Calculated properties

r2SCAN meta-GGA gives LiS2Sm (space group #186) (remark: 4f moments left out) a net magnetic moment μ of 0.00 μB/atom. r2SCAN meta-GGA predicts that Co5Li (space group #189) has a net magnetic moment μ of 1.43 μB/atom. r2SCAN meta-GGA predicts that Bi3MnOSr4 (space group #129) has a net magnetic moment μ of 0.00 μB/atom. r2SCAN meta-GGA predicts that Mn3Fe (space group P4/mmm) has a net magnetic moment μ of 1.24 μB/atom. GGA-PBE gives CrO6Ta2 (space group #71) a net magnetic moment μ of 0.00 μB/atom. r2SCAN meta-GGA gives Ag2BaC4N4 (space group #139) a net magnetic moment μ of 0.00 μB/atom. r2SCAN meta-GGA gives HNSr2 (space group #166) a net magnetic moment μ of 0.00 μB/atom. r²SCAN+U gives O19U8 (space group #193) a net magnetic moment μ of 0.00 μB/atom. r2SCAN meta-GGA predicts that Pt5SbTh (space group #166) has a net magnetic moment μ of 0.00 μB/atom. HSEsol predicts that K2PdBr5 (space group P4/mmm) has a net magnetic moment μ of 0.00 μB/atom. r²SCAN+rVV10 gives AgBiCs2I6 (space group #87) a net magnetic moment μ of 0.00 μB/atom. r2SCAN meta-GGA gives Co2IrPd2 (space group #71) a net magnetic moment μ of 1.12 μB/atom. r²SCAN+U predicts that La2NiO3F2 (space group Cccm) has a net magnetic moment μ of 0.00 μB/atom. HSE06+D3 predicts that Cs2I6NaY (space group #225) has a net magnetic moment μ of 0.00 μB/atom. r2SCAN meta-GGA gives Co6Y (space group #139) a net magnetic moment μ of 1.40 μB/atom. r²SCAN+D4 gives Cu2S3SeY2 (space group #2) a net magnetic moment μ of 0.00 μB/atom. r2SCAN meta-GGA predicts that CePt2Rh (space group #123) has a net magnetic moment μ of 0.00 μB/atom. r2SCAN meta-GGA predicts that NaPdPtZn3 (space group P-6m2) has a net magnetic moment μ of 0.00 μB/atom. r2SCAN meta-GGA predicts that C5GdTa4 (space group #166) has a net magnetic moment μ of 0.70 μB/atom. r²SCAN+rVV10 predicts that AlCrF5 (space group #15) (remark: the magnetic order is undecided) has a net magnetic moment μ of 0.57 μB/atom. r2SCAN meta-GGA gives Cu2Rb2S4Zr (space group #12) a net magnetic moment μ of 0.00 μB/atom. r²SCAN+rVV10 gives Al2Ga2SeTe3 (space group #156) a net magnetic moment μ of 0.00 μB/atom. r2SCAN meta-GGA gives La2NiRuO6 (space group R-3) a net magnetic moment μ of 0.00 μB/atom. r²SCAN+rVV10 gives BaH2BO3(OH) (space group P21) a net magnetic moment μ of 0.00 μB/atom.